Within LAK on r2SCAN geometries, an O atom (bonded to 1 In and 3 Zn; 3.41 Å from the defect) at interstitial H (charge -1; as H on metal; nearest metals Zn at 1.6 Å, Zn at 1.9 Å, In at 2.2 Å, Zn at 3.0 Å and Zn at 3.1 Å) in amorphous InZnO_x (In/Zn = 1/3) (remark: such values missed their lab check; a learned potential made the glass; usually not the lowest form at this charge; the sign means little, as η is near 1) is found to have a quadrupole coupling C_Q of ¹⁷O of 1.70 MHz. An O atom (bonded to 2 In and 2 Ga; 2.48 Å from the defect) at an O vacancy holding one H (charge -1; as H on metal; the missing O was bonded to 1 In and 2 Ga; nearest metals Ga at 1.5 Å, In at 1.6 Å, Ga at 2.3 Å, Ga at 3.3 Å and In at 3.4 Å) in amorphous InGaO_x (In/Ga = 1/2) was studied in HSE06 on r2SCAN geometries (remark: such values missed their lab check; a learned potential made the glass; metals trap two of the electrons, and in HSE06 such forms are almost never as stable as charge +1), where its quadrupole coupling C_Q of ¹⁷O equals -1.73 MHz. Within LAK on r2SCAN geometries, an O atom (bonded to 1 Ga and 3 Zn; 3.59 Å from the defect) at an O vacancy (charge +2; the missing O was bonded to 4 Zn; nearest metals Zn at 2.0 Å, Zn at 2.2 Å, Zn at 2.6 Å, Zn at 2.9 Å and Zn at 3.3 Å) in amorphous GaZnO_x (Ga/Zn = 1/5) (remark: such values missed their lab check; a learned potential made the glass) is found to have a quadrupole coupling C_Q of ¹⁷O of 1.66 MHz. Within r2SCAN, an O atom (bonded to 2 In and 1 Ga; 2.53 Å from the defect) at interstitial H (charge -1; as a hydroxyl; nearest metals Ga at 2.4 Å, In at 2.7 Å, In at 2.8 Å, Ga at 2.8 Å and In at 3.0 Å) in amorphous InGaO_x (In/Ga = 2/1) (remark: such values missed their lab check; a learned potential made the glass; it may ionize in a larger cell; metals trap two of the electrons, and in HSE06 such forms are almost never as stable as charge +1) is found to have a quadrupole coupling C_Q of ¹⁷O of 5.91 MHz and a field-gradient asymmetry η of 0.28. Within r2SCAN with semicore states, an O atom (bonded to 3 In and 1 Zn at 2.04 to 2.21 Å) in amorphous InZnO_x (In/Zn = 2/1) (quenched, defect-free, sample ID 5) (remark: such values missed their lab check; a learned potential made the glass) is found to have a quadrupole coupling C_Q of ¹⁷O of 1.26 MHz. Within HSE06 on r2SCAN geometries, an O atom (neighbours Ga at 1.78 Å (which has 4 O), Zn at 1.89 Å (4 O), Zn at 1.94 Å (4 O); H at 2.30 Å; 2.3 Å from the defect) at interstitial H (charge -1; as H on metal; nearest metals Zn at 1.6 Å, Zn at 1.8 Å, Zn at 2.6 Å, Ga at 2.9 Å and Ga at 3.4 Å) in non-crystalline In–Ga–Zn oxide with [In]:[Ga]:[Zn] = 1:3:6 (remark: such values missed their lab check; a learned potential made the glass; usually not the lowest form at this charge; includes a lasting rearrangement of the glass) is found to have a quadrupole coupling C_Q of ¹⁷O of 5.49 MHz and a field-gradient asymmetry η of 0.43. An O atom (neighbours Ga at 1.84 Å (which has 4 O), Ga at 1.92 Å (3 O), Zn at 1.98 Å (5 O); 2.86 Å from the defect) at an O vacancy holding one H (charge -1; as H on metal; the missing O was bonded to 1 Ga and 2 Zn; nearest metals Ga at 1.6 Å, Zn at 1.7 Å, Zn at 2.3 Å, Zn at 3.1 Å and Zn at 3.2 Å) in non-crystalline In–Ga–Zn oxide with [In]:[Ga]:[Zn] = 1:1:4 was studied in LAK on r2SCAN geometries (remark: such values missed their lab check; a learned potential made the glass; metals trap two of the electrons, and in HSE06 such forms are almost never as stable as charge +1), where its quadrupole coupling C_Q of ¹⁷O equals 4.41 MHz and its field-gradient asymmetry η equals 0.80. Within LAK on r2SCAN geometries, an O atom (bonded to 4 Zn; 2.81 Å from the defect) at an O vacancy (charge 0; the missing O was bonded to 3 In and 2 Zn; nearest metals Zn at 1.6 Å, In at 1.9 Å, In at 2.4 Å, Zn at 2.4 Å and In at 2.7 Å) in amorphous In-Zn oxide (In:Zn = 1:2) (remark: such values missed their lab check; a learned potential made the glass; includes a lasting rearrangement of the glass) is found to have a quadrupole coupling C_Q of ¹⁷O of -2.92 MHz. Within r2SCAN, an O atom (bonded to 3 Ga; 2.29 Å from the defect) at interstitial H (charge -1; as a hydroxyl; nearest metals Ga at 2.4 Å, Ga at 2.5 Å, Ga at 2.8 Å, Ga at 3.0 Å and Ga at 3.0 Å) in amorphous Ga2O3 (remark: such values missed their lab check; a learned potential made the glass; metals trap two of the electrons; includes a lasting rearrangement of the glass) is found to have a quadrupole coupling C_Q of ¹⁷O of 5.89 MHz and a field-gradient asymmetry η of 0.35. An O atom (bonded to 2 Ga and 1 Zn; 2.28 Å from the defect) at an O vacancy with one H 2.0 Å away (charge -1; as H on metal; the missing O was bonded to 3 Ga; the metals nearest to the vacant site are Ga at 1.2 Å, Ga at 1.5 Å, Ga at 2.9 Å, Ga at 3.3 Å and Ga at 3.5 Å) in amorphous Ga-Zn oxide (Ga:Zn = 5:1) was studied in r2SCAN (remark: such values missed their lab check; a learned potential made the glass; metals trap two of the electrons; includes a lasting rearrangement of the glass; the sign means little, as η is near 1), where its quadrupole coupling C_Q of ¹⁷O equals -5.96 MHz and its field-gradient asymmetry η equals 0.92. An O atom (of a hydroxyl; neighbours Zn at 1.96 Å (which has 4 O), Zn at 2.06 Å (4 O), In at 2.22 Å (6 O); H at 0.984 Å; 0.98 Å from the defect) at interstitial H (charge +1; as a hydroxyl; nearest metals Zn at 2.4 Å, Zn at 2.4 Å, In at 2.7 Å, In at 2.9 Å and Ga at 3.0 Å) in non-crystalline In–Ga–Zn oxide with [In]:[Ga]:[Zn] = 3:1:1 was studied in LAK on r2SCAN geometries (remark: such values missed their lab check; a learned potential made the glass), where its quadrupole coupling C_Q of ¹⁷O equals -5.18 MHz and its field-gradient asymmetry η equals 0.31. Within HSE06 on r2SCAN geometries, an O atom (bonded to 1 In, 2 Ga and 1 Zn; 3.68 Å from the defect) at interstitial H (charge -1; as a hydroxyl; nearest metals Ga at 2.4 Å, In at 2.8 Å, Zn at 2.9 Å, Zn at 3.0 Å and Ga at 3.6 Å) in non-crystalline In–Ga–Zn oxide with [In]:[Ga]:[Zn] = 3:2:1 (remark: such values missed their lab check; a learned potential made the glass; it may ionize in a larger cell; metals trap two of the electrons, and in HSE06 such forms are almost never as stable as charge +1; includes a lasting rearrangement of the glass) is found to have a quadrupole coupling C_Q of ¹⁷O of -2.93 MHz.